When Ta6NbC7 (R-3m) ((0001)-plane biaxial strain: +2%) is calculated with PBEsol, the lattice parameter along the a axis is 3.206 angstrom, the cell parameter along the c axis is 53.10 angstrom, the volumetric mass density is 13.31 g cm⁻³, the average nearest-neighbour interatomic distance is 2.238 angstrom, the shortest center-to-vertex distance in the Ta coordination polyhedron is 2.230 angstrom and the maximum distance from Ta to its first-shell neighbors is 2.245 angstrom.
When Mn2SnS4 (Cmmm) is calculated with PBE, the maximum site-projected spin moment is 3.984 Bohr magnetons.